{"compound": "Sr2AgFeO6", "space_group": "I4/m", "method": "r²SCAN+U", "volume [Å³/atom]": 12.2}
{"compound": "Ag2Na3O6Tl", "space_group": "C2/m", "method": "HSE06 hybrid DFT", "calculated band gap [eV]": 1.84}
{"compound": "C3O2Ta4", "space_group": "R-3m", "method": "r²SCAN+rVV10", "volume [Å³/atom]": 11.3}
{"compound": "BeMgSi", "space_group": "P63/mmc", "method": "r2SCAN meta-GGA", "density [g/cm³]": 2.19, "energy above competing phases [meV/atom]": 110, "cohesive energy [eV/atom]": 3.38, "states at Fermi level [per eV per atom]": 0.13}